Simulation summary

formula  space group  system  theory  remark  mean Fermi velocity [10⁵ m/s]
trigonal indium selenide In2Se  P-3m1  in the In2Te lattice  r²SCAN  doubtful  5.019
Sr2OsGa  R3m  -  vdW-DF-cx  doubtful  3.362
trigonal BaLa intermetallic  P-3m1  -  HSE06  doubtful  2.222
Ni2PdIn  P4/mmm  -  OFR2  doubtful  2.787